First-principles data

MgGa2SiN4 (Pmn21) was studied in r2SCAN+rVV10, where its crystallographic density D<sub>x</sub> equals 4.71 g/cm³, its decomposition energy (negative if stable) equals 6 meV/atom and its cohesive energy equals 5.05 eV atom⁻¹.
monoclinic Pd<sub>2</sub>BaS<sub>4</sub> (P2<sub>1</sub>/m) was studied in r2SCAN+rVV10, where its crystallographic density D<sub>x</sub> equals 5.16 g/cm³, its decomposition energy (negative if stable) equals -19 meV/atom and its cohesive energy equals 4.34 eV atom⁻¹.
monoclinic CdCu<sub>2</sub>GeSe<sub>3</sub>S (Cm) was studied in r²SCAN, where its crystallographic density D<sub>x</sub> equals 5.43 g/cm³, its decomposition energy (negative if stable) equals 9 meV/atom and its cohesive energy equals 3.35 eV atom⁻¹.
Within r²SCAN, trigonal ScSrIO<sub>6</sub> (P312) is found to have a crystallographic density D<sub>x</sub> of 4.53 g/cm³, a decomposition energy (negative if stable) of -42 meV/atom and a cohesive energy of 4.77 eV atom⁻¹.
Within r2SCAN+D4, trigonal Sb<sub>2</sub>Si<sub>2</sub>Te<sub>5</sub> (P-3m1) is found to have a crystallographic density D<sub>x</sub> of 5.97 g/cm³ and a decomposition energy (negative if stable) of 182 meV/atom.
Within r²SCAN, tetragonal ZnY<sub>4</sub>S<sub>3</sub> (I4/mmm) is found to have a crystallographic density D<sub>x</sub> of 4.86 g/cm³, a decomposition energy (negative if stable) of 11 meV/atom, a cohesive energy of 5.15 eV atom⁻¹ and a DOS(E<sub>F</sub>) of 0.31 per eV per atom.
Within r²SCAN, ThCd3 (P63/mmc) is found to have a crystallographic density D<sub>x</sub> of 9.51 g/cm³, a decomposition energy (negative if stable) of 3 meV/atom, a cohesive energy of 2.47 eV atom⁻¹ and a DOS(E<sub>F</sub>) of 0.46 per eV per atom.
Within r²SCAN, tetragonal Cu<sub>2</sub>PrSi<sub>2</sub> (I4/mmm) is found to have a crystallographic density D<sub>x</sub> of 6.49 g/cm³, a decomposition energy (negative if stable) of -71 meV/atom and a DOS(E<sub>F</sub>) of 0.24 per eV per atom.